DFT results

PBEsol on r2SCAN+rVV10 geometries gives a self-supporting (101)-cut sheet of tetragonal anatase (I41/amd) TiO2 made up of 6 layers of cations (2x1 cell, bare film, La-doped at 2 Ti sites with 1 O vacancy, cell area 39 Å², dopants in the 2nd cation layer) (remark: not checked against measurements) a solution energy (taking up hexagonal La2O3 and giving off rutile TiO2) of 0.490 eV per La and a change on doping in the vacuum-level step (face near the dopants minus far face) of -0.30 eV. one-shot HSE06 on r2SCAN+rVV10 orbitals and geometries gives an unsupported 6-cation-layer Hf0.5Zr0.5O2 (101) slab cleaved from the tetragonal P42/nmc phase (indexed on a 3.6 × 3.6 × 5.2 Å cell, Hf and Zr in alternate planes, with 2 H2O taken up on each face, doped with 1 La for Hf and 1 interstitial H per 45 Å² cell, dopants in the middle layers) (remark: not checked against measurements) a solution energy (taking up hexagonal La2O3 and H2O and giving off monoclinic HfO2) of -0.108 eV per La.